| formula | case | method | remark | result |
|---|---|---|---|---|
| gaseous (3-aminopropyl)triethoxysilane (APTES) | C atom (bonded to 2 H, N and C), isolated molecule | PBEsol ΔSCF on r2SCAN+rVV10 geometries | - | vacuum-referenced C 1s core-level binding energy calibrated against one experimental peak 290.97 eV; XPS chemical shift of C 1s vs. C bonded to 4 H in CH4(g) 0.13 eV |
| dried amorphous SiO2, with strained, exposed Si and 1.4 free OH per nm² | C atom (in C5H5; bonded to H and 2 C, and to Si of the surface) of reacted MgCp2 (split into C5H5Mg (on O) and C5H5 (on Si)), coverage 0.69 per nm² | r2SCAN ΔSCF on r2SCAN+rVV10 geometries | its lab check passed, but had no case like this; one small patch, and a learned potential made the glass; the surface is metastable, as it has a lower form; other products may be lower | EB(C 1s) (adsorbate-free surface E_vac = 0, calibrated to one experimental line) 290.31 eV |
| HfO2(-111) (monoclinic, hydroxylated, 2.3 terminal OH nm⁻² + 2.3 bridging OH nm⁻²) | C atom (bonded to 3 H and C) of intact adsorbed Si(nPr)(OMe)3, coverage 0.76 per nm² | PBEsol ΔSCF on r2SCAN+rVV10 geometries | its lab check passed, but had no case like this | EB(C 1s) (adsorbate-free surface E_vac = 0, calibrated to one experimental line) 289.79 eV |
| gaseous tris(diethylamido)gallium (Ga(NEt2)3) | C atom (bonded to 3 H and C; one of 6 alike), isolated molecule | HSE06 ΔSCF on r2SCAN+rVV10 geometries | its lab check passed, but lacked some of these elements | vacuum-referenced C 1s core-level binding energy calibrated against one experimental peak 290.09 eV; XPS chemical shift of C 1s vs. C bonded to 4 H in CH4(g) -0.75 eV |
| clean Ru(0001) | C atom (in C3H7Cl2Si; bonded to 3 H and C) of reacted Si(nPr)Cl3 (split into C3H7Cl2Si (on Ru) and Cl (on Ru)), coverage 0.99 per nm² | PBEsol ΔSCF on r2SCAN+rVV10 geometries | its lab check passed, but had no case like this; other products may be lower; the hole is probably overscreened in this small cell; a charge-transfer final state, so the main line may lie higher | C 1s core-level binding energy relative to EF (calibrated against one experimental peak) 284.83 eV |
| pristine (0001) facet of α-phase Al2O3 | C atom (bonded to H, 2 C and Pt, and to Al of the surface) of intact adsorbed Pt(MeCp)Me3, coverage 0.73 per nm² | PBEsol ΔSCF on r2SCAN+rVV10 geometries | its lab check passed, but had no case like this | EB(C 1s) (adsorbate-free surface E_vac = 0, calibrated to one experimental line) 290.21 eV |
| gaseous bis(cyclopentadienyl)dimethylzirconium (ZrCp2Me2) | C atom (bonded to H, 2 C and Zr; one of 10 alike), isolated molecule | RPBE ΔSCF on r2SCAN+rVV10 geometries | its lab check passed, but lacked some of these elements | vacuum-referenced C 1s core-level binding energy calibrated against one experimental peak 290.01 eV; XPS chemical shift of C 1s vs. C bonded to 4 H in CH4(g) -0.83 eV |
| clean (010) face of orthorhombic NiSi (Pnma, shortest axis b) | C atom (bonded to H, 2 C and Ni; one of 8 alike) of intact adsorbed NiCp2, coverage 0.89 per nm² | RPBE ΔSCF on r2SCAN+rVV10 geometries | its lab check passed, but had no case like this; the thin slab distorts; the surface is metastable, as it has a lower form; partly dissociated, with a bond stretched by over 18%; the hole is probably overscreened in this small cell; a charge-transfer final state, so the main line may lie higher | C 1s core-level binding energy relative to EF (calibrated against one experimental peak) 284.65 eV |
| clean Ir(111) | C atom (in C2H6Si; bonded to 3 H and Si; one of 2 alike) of the adsorbed product of the step SiMe3* → SiMe2* + Me* (earlier: SiMe3(NMe2) dissociates at its bond to NMe2), coverage 0.98 per nm² | r2SCAN ΔSCF on r2SCAN+rVV10 geometries | its lab check passed, but had no case like this; the product may have lower forms | C 1s core-level binding energy relative to EF (calibrated against one experimental peak) 283.37 eV |
| clean (110)-oriented RuAl surface | C atom (bonded to 3 H and N; one of 6 alike) of intact adsorbed SiH(NMe2)3, coverage 1.00 per nm² | RPBE ΔSCF on r2SCAN+rVV10 geometries | its lab check passed, but had no case like this; at best metastable, as a reacted form is lower; the hole is probably overscreened in this small cell | C 1s core-level binding energy relative to EF (calibrated against one experimental peak) 285.99 eV |
| clean W(110) | C atom (bonded to 3 H and N; one of 6 alike) of intact adsorbed HfCp(NMe2)3, coverage 0.88 per nm² | RPBE ΔSCF on r2SCAN+rVV10 geometries | its lab check passed, but had no case like this | C 1s core-level binding energy relative to EF (calibrated against one experimental peak) 285.50 eV |
| gaseous methoxo(methyl)bis(methylcyclopentadienyl)zirconium (Zr(MeCp)2Me(OMe)) | C atom (bonded to 3 H and O), isolated molecule | HSE06 ΔSCF on r2SCAN+rVV10 geometries | its lab check passed, but lacked some of these elements | vacuum-referenced C 1s core-level binding energy calibrated against one experimental peak 291.68 eV; XPS chemical shift of C 1s vs. C bonded to 4 H in CH4(g) 0.84 eV |
| gaseous benzotriazole | C atom (bonded to H and 2 C; C-C 1.38 to 1.40 Å), isolated molecule | HSE06 ΔSCF on r2SCAN+rVV10 geometries | - | vacuum-referenced C 1s core-level binding energy calibrated against one experimental peak 290.62 eV; XPS chemical shift of C 1s vs. C bonded to 4 H in CH4(g) -0.22 eV |
| bare Mo(110) | C atom (bonded to H, N and C, and to Mo of the surface; one of 2 alike) of intact adsorbed imidazole, coverage 0.89 per nm² | RPBE ΔSCF on r2SCAN+rVV10 geometries | its lab check passed, but had no case like this | C 1s core-level binding energy relative to EF (calibrated against one experimental peak) 284.69 eV |
| bare a-InGaZnO4 | C atom (bonded to 3 H and C; 0.5 Å above the adsorbate-free surface's top heavy atom; one of 3 alike) of intact adsorbed Si(OEt)4, coverage 0.86 per nm² | HSE06 ΔSCF on r2SCAN+rVV10 geometries | its lab check passed, but had no case like this; one small patch, and a learned potential made the glass; at best metastable, as a reacted form is lower | EB(C 1s) (adsorbate-free surface E_vac = 0, calibrated to one experimental line) 290.26 eV |
| clean p(2×2)-reconstructed Si0.5Ge0.5(100) surface with asymmetric dimers | C atom (in CH3; bonded to 3 H, and to Si of the surface) of reacted AlMe3 (split into C2H6Al (on Ge and Si) and CH3 (on Si)), coverage 0.82 per nm² | r2SCAN ΔSCF on r2SCAN+rVV10 geometries | its lab check passed, but had no case like this; one random arrangement of the alloy; other products may be lower | EB(C 1s) (adsorbate-free surface E_vac = 0, calibrated to one experimental line) 288.84 eV |